Ga3Pt4YSr2 [P-4m2] by r2SCAN meta-GGA -> Fermi-level DOS projected onto Sr 4d orbitals (per eV per Sr atom) 0.44, Fermi-level DOS projected onto Y 4d orbitals (per eV per Y atom) 0.68, Fermi-level DOS projected onto Pt 5d orbitals (per eV per Pt atom) 0.36, Fermi-level DOS projected onto Ga 4s orbitals (per eV per Ga atom) 0.049, Fermi-level DOS projected onto Ga 4p orbitals (per eV per Ga atom) 0.52